Crystal & Symmetry & Case & Theory & Remark & Result \\
\hline
MgZnSSe & R3m & - & HSE06 & - & theoretical min. direct gap 2.014 eV \\
InGaSe$_{2}$ & - & nanosheet, ε$_{biax}$ = +1.5% in plane & r2SCAN & - & mean nearest-neighbour (NN) spacing 2.577 angstrom; distance between the outermost atomic planes 5.015 angstrom; minimum first-shell distance around Ga 2.527 angstrom; distance from gallium to the furthest atom in its first coordination sphere 2.623 angstrom \\
FePdB$_{2}$ & Pmc2$_{1}$ & - & SevenNet-l3i5 (machine-learned potential) & doubtful: it relaxed to a cell whose proportions differ from the given one's by over 8% & min. optical phonon freq. at Γ (imag. as negative) 51.00 cm⁻¹ \\
BaSrGe2O6 & P4/mmm & - & rigid-ion Morse (force field) & - & K$_{0}$ 194 GPa \\
Sc2Mo4Al3C3 & Cmcm & - & PBE & - & N(E) within ~0.4 eV of E$_{F}$ 0.581 states/eV per atom \\
Sn2GeSi & R3m & - & PBEsol & - & average volume per atom 27.7 Å^3/atom \\
Ca3SiTe & P-6m2 & - & WC & - & formation energy from the elements -0.84 eV atom⁻¹ \\
HfSn3S7Se & - & sheet, on the lattice of TiSn3S7Se & HSE03 & - & conduction band minimum below the vacuum level 5.71 eV \\